Calculated properties

* low-density a-InGaZnO$_{4}$ model with ρ = 4.75 g·cm⁻³, In atom (with a share of the trapped electrons; neighbours O at 2.08, 2.11, 2.14 and 2.15 Å; nearest metal In at 2.96 Å; 1.88 Å from the defect) at an O vacancy (charge 0; the missing O was bonded to 3 In; nearest metals In at 1.7 Å, In at 1.9 Å, In at 2.0 Å, Zn at 3.1 Å and Zn at 3.4 Å): HSE06 ΔSCF on r²SCAN geometries (remark: not checked against measurements; a learned potential made the glass) In 3d BE shift vs. mean In BE of the defect-free film -0.49 eV